First-principles data

a-HfO2 with an OH site density of 6.7 sites/nm², reaction O-H* + HfCl4 → O-HfCl3* + HCl at a full inhibitor layer of butyl(dimethylamino)dimethylsilane (bound by SiMe2(nBu)(NMe2) + H* → SiC6H15* + C2H7N; 2.5 per nm²), less one molecule per cell,, cell footprint 1.19 nm²
functional: optB88-vdW//r²SCAN+rVV10
remark: not checked against measurements; one patch of a glass that a learned potential made
ΔETS (vs. separated reactants): -0.66 eV
surface reaction barrier starting from the adsorbed state: 0.99 eV
shift of the transition-state energy by the inhibitor, inhibited less uninhibited surface, each at its best site: 0.84 eV
adsorbed-product state energy with respect to the isolated reactants: -0.78 eV
net reaction energy with reactants and products at infinite separation: -0.61 eV